Calculated properties

SrAlSiN₃ in #9 by DD-RSH-CAM with spin-orbit coupling → computed lowest direct band-to-band transition energy minus band gap in DD-RSH-CAM 0.14 eV
AgHg₂AlS₄ in #121 by DD-RSH-CAM with spin-orbit coupling → computed lowest direct band-to-band transition energy minus band gap in DD-RSH-CAM 0.03 eV
Ga₂TeSe₂ in #109 by DD-RSH-CAM with spin-orbit coupling → computed lowest direct band-to-band transition energy minus band gap in DD-RSH-CAM 0.11 eV
barium metastannate in #148 by DD-RSH-CAM with spin-orbit coupling → computed lowest direct band-to-band transition energy minus band gap in DD-RSH-CAM 0.36 eV
MgCd2Se2S in Cmc21 by DD-RSH-CAM with spin-orbit coupling → computed lowest direct band-to-band transition energy minus band gap in DD-RSH-CAM 0.00 eV
MoAs₂O₇ in #14 by DD-RSH-CAM with spin-orbit coupling → computed lowest direct band-to-band transition energy minus band gap in DD-RSH-CAM 0.29 eV
MgHgTe2 in R3m by DD-RSH-CAM with spin-orbit coupling → computed lowest direct band-to-band transition energy minus band gap in DD-RSH-CAM 0.00 eV
BIBO in #29 by DD-RSH-CAM with spin-orbit coupling → computed lowest direct band-to-band transition energy minus band gap in DD-RSH-CAM 0.04 eV